DFT results

SiH3Cl adsorbed on Si-terminated PtSi(011) (axes b < a < c) precovered with 4.4 PF3 per nm², slab cell with a surface area of 1.58 nm² by rev-vdW-DF2 (remark: the layer rearranges into a lower form than its reference; the search may have missed a lower arrangement of the layer) → longest intra-adsorbate Si-H bond length 1.50 angstrom, silicon–chlorine bond length in the adsorbate 2.06 angstrom